Calculated properties

- Al2Se3 (P21/c): r2SCAN+rVV10 mh* (⊥ bc plane) 1.2 m0, m*h,b 15 m0, hole effective mass along [001] 25 m0
- Ti8CO4 (P-4m2): DFT (r2SCAN) imaginary part of the interband dielectric function at 0.5 eV 88, imaginary part of the interband dielectric function at 0.75 eV 59, imaginary part of the interband dielectric function at 1 eV 46, imaginary part of the interband dielectric function at 1.25 eV 34, imaginary part of the interband dielectric function at 1.5 eV 28, imaginary part of the interband dielectric function at 2 eV 21